rev-vdW-DF2 run on splitting of adsorbed Ta(NH)Br2 into adsorbed Ta(NH)Br and one bromine adatom on the nitrogen-terminated (10-11) plane of epsilon-phase TaN (remark: the saddle is mainly another motion than the bond's breaking) finished: d(Ta–Br) at the transition state for the bond being cleaved = 2.98 Å, abs(ν_imag) at the TS, rigid slab = 32 1/cm, net Bader charge on the adsorbate in the activated complex = -0.36 e, ZPE correction to the forward barrier = 0.00 eV